First-principles data

Crystal & System & Method & Remark & Shortest bond length Si-N [Å] & Longest bond length Si-N [Å] & Bond length Si-Br (to the adsorbate) [Å] \\
\hline
bare β-Si3N4(0001) & surface Si atom (bonded to 3 N, and to Br of the adsorbate; 0.2 Å below the adsorbate-free surface's top heavy atom) beside reacted HBr (split into Br (on Si) and H (on N)), coverage 0.67 per nm² & r2SCAN+rVV10 & the surface is metastable, as it has a lower form; other products may be lower & 1.71 & 1.79 & 2.19 \\